Ag2PbCdCl6 [R-3] | DFT-HSE06 | computed band-gap energy: 4.0 eV